Within PBE+D3(BJ), YTe3 in Cmcm (+1.5% shear strain between [010] and [001]) is found to have an electronic density of states near the Fermi level (within about 0.2 eV) of 0.237 states/eV per atom, an energy relative to the unstrained structure of 0.395 meV atom⁻¹ and a τ_shear of 0.288 GPa.
Ir₂Pt₃PdSi₃ in Amm2 was studied in AM05, where its electronic density of states near the Fermi level (within about 0.2 eV) equals 0.420 states/eV per atom.
Within DFT-PBEsol, MoTeO₄ in Cmmm is found to have an electronic density of states near the Fermi level (within about 0.2 eV) of 0.282 states/eV per atom and a DOS spin polarization near E_F of 88.33 %.
Within DFT-PBE, CsCl-type ZrOs is found to have an electronic density of states near the Fermi level (within about 0.2 eV) of 0.199 states/eV per atom, an average Fermi velocity of 9.081 10⁵ m/s, a ħω_p (directional average) of 4.904 eV and an orientationally averaged ρλ figure of merit of 18.19 10⁻¹⁶ Ω m².